Simulation summary

Within transition-state theory with Eckart tunneling on CCSD(T)//ωB97X-D3(BJ), the gas-phase ligand exchange GaHF2 + SiH4 → GaH2F + SiH3F (remark: not checked against measurements; its basis overbinds saddles with such heavy atoms, so the barrier is probably too low) is found to have a log10 rate constant (cm3 molecule-1 s-1, 100 °C, high-P limit) of -16.8, a log10 rate constant (cm3 molecule-1 s-1, 200 °C, high-P limit) of -16.0, a log10 rate constant (cm3 molecule-1 s-1, 300 °C, high-P limit) of -15.4 and a log10 rate constant (cm3 molecule-1 s-1, 400 °C, high-P limit) of -15.0. the gas-phase protolysis SiBr4 + CH3CH(CH3)OH → SiBr3OCH(CH3)2 + HBr was studied in transition-state theory with Eckart tunneling on PBE0-D3(BJ)//ωB97X-D3(BJ) (remark: the same calculation in ωB97M-V missed its lab check on rates; part of the path wasn't followed, so the barrier may be higher), where its log10 rate constant (cm3 molecule-1 s-1, 100 °C, high-P limit) equals -21.7, its log10 rate constant (cm3 molecule-1 s-1, 200 °C, high-P limit) equals -20.4, its log10 rate constant (cm3 molecule-1 s-1, 300 °C, high-P limit) equals -19.5 and its log10 rate constant (cm3 molecule-1 s-1, 400 °C, high-P limit) equals -18.9. Within transition-state theory with Eckart tunneling on PBE0-D3(BJ)//ωB97X-D3(BJ), MoOCl₃ + SiF₂ → MoO(SiClF₂)Cl₂ (insertion, gas phase) (remark: the same calculation in ωB97M-V missed its lab check on rates; in ωB97M-V at 300 °C it's limited by collisions, so only an upper bound; overstated, as the saddle lies below the reactants; may be far slower at low pressure) is found to have a log10 rate constant (cm3 molecule-1 s-1, 100 °C, high-P limit) of -9.5, a log10 rate constant (cm3 molecule-1 s-1, 200 °C, high-P limit) of -9.5, a log10 rate constant (cm3 molecule-1 s-1, 300 °C, high-P limit) of -9.4 and a log10 rate constant (cm3 molecule-1 s-1, 400 °C, high-P limit) of -9.4. Si(CH₃)₄ + GeH₂ → CH₃GeH₂Si(CH₃)₂CH₃ (insertion, gas phase) was studied in transition-state theory with Eckart tunneling on CCSD(T)//ωB97X-D3(BJ) (remark: the same calculation in ωB97M-V missed its lab check on rates; may be far slower at low pressure; its basis overbinds saddles with such heavy atoms, so the barrier is probably too low), where its log10 rate constant (cm3 molecule-1 s-1, 100 °C, high-P limit) equals -23.3, its log10 rate constant (cm3 molecule-1 s-1, 200 °C, high-P limit) equals -21.3, its log10 rate constant (cm3 molecule-1 s-1, 300 °C, high-P limit) equals -20.0 and its log10 rate constant (cm3 molecule-1 s-1, 400 °C, high-P limit) equals -19.0. the gas-phase protolysis MoH2(EtCp)2 + HCl → MoH(EtCp)2Cl + H2 was studied in transition-state theory with Eckart tunneling on PBE0-D3(BJ)//ωB97X-D3(BJ) (remark: the same calculation in ωB97M-V missed its lab check on rates), where its log10 rate constant (cm3 molecule-1 s-1, 100 °C, high-P limit) equals -28.1, its log10 rate constant (cm3 molecule-1 s-1, 200 °C, high-P limit) equals -24.9, its log10 rate constant (cm3 molecule-1 s-1, 300 °C, high-P limit) equals -22.8 and its log10 rate constant (cm3 molecule-1 s-1, 400 °C, high-P limit) equals -21.3. Within transition-state theory with Eckart tunneling on PW6B95-D3(BJ)//ωB97X-D3(BJ), ligand exchange between ReCl₅ and SiH₃N(CH₃)₂ to give Re(N(CH₃)₂)Cl₄ and SiH₃Cl in the gas phase (remark: not checked against measurements; overstated, as the saddle lies below the reactants; strong spin-orbit coupling is left out) is found to have a log10 rate constant (cm3 molecule-1 s-1, 100 °C, high-P limit) of -15.4, a log10 rate constant (cm3 molecule-1 s-1, 200 °C, high-P limit) of -15.6, a log10 rate constant (cm3 molecule-1 s-1, 300 °C, high-P limit) of -15.6 and a log10 rate constant (cm3 molecule-1 s-1, 400 °C, high-P limit) of -15.7. Within transition-state theory with Eckart tunneling on PW6B95-D3(BJ)//ωB97X-D3(BJ), the vapor-phase protolysis RhCp(CO)2 + CH₃SH → Rh(CH₃S)(CO)₂ + C5H6 (remark: the same calculation in ωB97M-V missed its lab check on rates; part of the path wasn't followed, so the barrier may be higher) is found to have a log10 rate constant (cm3 molecule-1 s-1, 100 °C, high-P limit) of -25.5, a log10 rate constant (cm3 molecule-1 s-1, 200 °C, high-P limit) of -23.3, a log10 rate constant (cm3 molecule-1 s-1, 300 °C, high-P limit) of -21.8 and a log10 rate constant (cm3 molecule-1 s-1, 400 °C, high-P limit) of -20.7. the vapor-phase exchange reaction [Hf(N(CH₃)₂)4] + Si₂H₆ → [HfH(N(CH₃)₂)3] + CH₃N(CH₃)SiH₂SiH₃ was studied in transition-state theory with Eckart tunneling on PW6B95-D3(BJ)//ωB97X-D3(BJ) (remark: not checked against measurements), where its log10 rate constant (cm3 molecule-1 s-1, 100 °C, high-P limit) equals -17.8, its log10 rate constant (cm3 molecule-1 s-1, 200 °C, high-P limit) equals -17.4, its log10 rate constant (cm3 molecule-1 s-1, 300 °C, high-P limit) equals -17.1 and its log10 rate constant (cm3 molecule-1 s-1, 400 °C, high-P limit) equals -16.8. the gas-phase oxidative-addition pathway from RhCl(PF₃) + HF to RhHClF(PF₃) was studied in transition-state theory with Eckart tunneling on CCSD(T)//ωB97X-D3(BJ) (remark: the same calculation in ωB97M-V missed its lab check on rates; needs a change of spin, so may be far slower; another path, which needs no crossing of spins, may set the rate; may be far slower at low pressure; its basis overbinds saddles with such heavy atoms, so the barrier is probably too low), where its decadic logarithm of the infinite-pressure rate coefficient in cm³ s⁻¹ molecule⁻¹ for the singlet route at 100 °C equals -15.1, its decadic logarithm of the infinite-pressure rate coefficient in cm³ s⁻¹ molecule⁻¹ for the singlet route at 200 °C equals -14.7, its decadic logarithm of the infinite-pressure rate coefficient in cm³ s⁻¹ molecule⁻¹ for the singlet route at 300 °C equals -14.4 and its decadic logarithm of the infinite-pressure rate coefficient in cm³ s⁻¹ molecule⁻¹ for the singlet route at 400 °C equals -14.2. Within transition-state theory with Eckart tunneling on ωB97M-V//ωB97X-D3(BJ), the gas-phase reaction WF6 + SiCl(OSiH3)3 → WClF5 + SiF(OSiH3)3 (second reactant: a molecular model of a chloride; surface modeled: silica) (remark: not checked against measurements) is found to have a log10 rate constant (cm3 molecule-1 s-1, 100 °C, high-P limit) of -33.2, a log10 rate constant (cm3 molecule-1 s-1, 200 °C, high-P limit) of -29.5, a log10 rate constant (cm3 molecule-1 s-1, 300 °C, high-P limit) of -27.1 and a log10 rate constant (cm3 molecule-1 s-1, 400 °C, high-P limit) of -25.4. the vapor-phase conversion of SiH₃N(CH₃)₂ and SiF₄ into SiH₂FN(CH₃)₂ and SiHF₃ by exchange of ligands was studied in transition-state theory with Eckart tunneling on CCSD(T)//ωB97X-D3(BJ) (remark: not checked against measurements), where its log10 rate constant (cm3 molecule-1 s-1, 100 °C, high-P limit) equals -35.2, its log10 rate constant (cm3 molecule-1 s-1, 200 °C, high-P limit) equals -30.8, its log10 rate constant (cm3 molecule-1 s-1, 300 °C, high-P limit) equals -28.0 and its log10 rate constant (cm3 molecule-1 s-1, 400 °C, high-P limit) equals -26.0. the gas-phase reaction Ga(C₂H₅)₃ + PH₃ → Ga(C₂H₅)₂(PH₂) + C₂H₆ was studied in transition-state theory with Eckart tunneling on PW6B95-D3(BJ)//ωB97X-D3(BJ) (remark: the same calculation in ωB97M-V missed its lab check on rates), where its log10 rate constant (cm3 molecule-1 s-1, 100 °C, high-P limit) equals -26.7, its log10 rate constant (cm3 molecule-1 s-1, 200 °C, high-P limit) equals -24.0, its log10 rate constant (cm3 molecule-1 s-1, 300 °C, high-P limit) equals -22.2 and its log10 rate constant (cm3 molecule-1 s-1, 400 °C, high-P limit) equals -20.8. Within transition-state theory with Eckart tunneling on PW6B95-D3(BJ)//ωB97X-D3(BJ), the vapor-phase conversion of NbH₂F₃ and SiH₄ into NbH₃F₂ and SiH₃F by exchange of ligands (remark: not checked against measurements) is found to have a log10 rate constant (cm3 molecule-1 s-1, 100 °C, high-P limit) of -18.2, a log10 rate constant (cm3 molecule-1 s-1, 200 °C, high-P limit) of -17.2, a log10 rate constant (cm3 molecule-1 s-1, 300 °C, high-P limit) of -16.5 and a log10 rate constant (cm3 molecule-1 s-1, 400 °C, high-P limit) of -15.9. the gas-phase reaction RuCp2 + Si(OCH3)(OSiH3)3 → Ru(CH3O)Cp + Si(OSiH3)3(cyclo[CHCHCHCHCH]) (second reactant: a molecular model of a methoxy group; surface modeled: silica) was studied in transition-state theory with Eckart tunneling on PW6B95-D3(BJ)//ωB97X-D3(BJ) (remark: not checked against measurements; another of the model's groups binds in the highest saddle, which may lie too low; a lower saddle may exist), where its log10 rate constant (cm3 molecule-1 s-1, 100 °C, high-P limit) equals -58.3, its log10 rate constant (cm3 molecule-1 s-1, 200 °C, high-P limit) equals -49.6, its log10 rate constant (cm3 molecule-1 s-1, 300 °C, high-P limit) equals -43.8 and its log10 rate constant (cm3 molecule-1 s-1, 400 °C, high-P limit) equals -39.7. Within transition-state theory with Eckart tunneling on PBE0-D3(BJ)//ωB97X-D3(BJ), the gas-phase oxidative addition Rh(C₂H₄)₂(acac) + CH₃OH → RhH(C₂H₄)₂(CH₃O)(acac) (acac: acetylacetonate) (remark: the same calculation in ωB97M-V missed its lab check on rates; may be far slower at low pressure) is found to have a log10 rate constant (cm3 molecule-1 s-1, 100 °C, high-P limit) of -36.8, a log10 rate constant (cm3 molecule-1 s-1, 200 °C, high-P limit) of -32.1, a log10 rate constant (cm3 molecule-1 s-1, 300 °C, high-P limit) of -29.0 and a log10 rate constant (cm3 molecule-1 s-1, 400 °C, high-P limit) of -26.8. Within transition-state theory with Eckart tunneling on PBE0-D3(BJ)//ωB97X-D3(BJ), the gas-phase oxidative addition IrCp + NH3 → IrH(NH2)Cp (remark: the same calculation in ωB97M-V missed its lab check on rates; in ωB97M-V at 300 °C it's limited by collisions, so only an upper bound; needs a change of spin, so may be far slower; overstated, as the saddle lies below the reactants; may be far slower at low pressure; strong spin-orbit coupling is left out) is found to have a common logarithm of the limiting high-pressure second-order rate constant in cm³/(molecule·s) at 100 °C via the triplet pathway of -9.3, a common logarithm of the limiting high-pressure second-order rate constant in cm³/(molecule·s) at 200 °C via the triplet pathway of -9.2, a common logarithm of the limiting high-pressure second-order rate constant in cm³/(molecule·s) at 300 °C via the triplet pathway of -9.2 and a common logarithm of the limiting high-pressure second-order rate constant in cm³/(molecule·s) at 400 °C via the triplet pathway of -9.1.